Computed values

Crystal, Space group, System, Functional, Mean atomic volume [A^3/atom]
strontium titanium hydride SrTi2H6, P-1, -, r2SCAN, 10.6
magnesium manganese germanide MgMn4Ge3, P4/nmm, -, r2SCAN, 16.7
zirconium titanium oxide ZrTi2O5, C2/m, -, r²SCAN+U, 12.3
ScNbO3, Pmmn, -, r2SCAN, 11.4
bismuth molybdenum oxide BiMoO4, C2/c, spin polarization neglected, r²SCAN+rVV10, 12.9
niobium molybdenum nitride Nb3MoN4, P-6m2, -, r2SCAN, 10.7
Pb2F3, P21/m, -, r²SCAN+rVV10, 17.3
FeInSn2, P-3m1, no spin, r2SCAN, 21.5
Co-Ni-Ir-In compound CoNiIr3In2, Aem2, -, r2SCAN, 14.9
copper zinc oxide Cu2Zn2O3, C2, -, r2SCAN, 11.9
BaCr2SnS5, P-1, -, r2SCAN, 24.6
SrMn(CO3)2, R-3, -, r²SCAN+U, 12.1
lanthanum yttrium nickel sulfide LaYNiS5, P-1, -, r²SCAN+rVV10, 20.5
aluminum niobium vanadium telluride Al2NbVTe6, P-1, -, r²SCAN+rVV10, 29.8
aluminum tin arsenide Al2SnAs2, P3m1, -, r²SCAN+rVV10, 23.8
lithium aluminum vanadium sulfide LiAlV2S6, C2, -, r²SCAN+rVV10, 20.3